Q: What does r2SCAN+rVV10 give for SrPdSb (P-6m2, hexagonal)?
A: The cell volume per atom is 26.8 Å3/atom.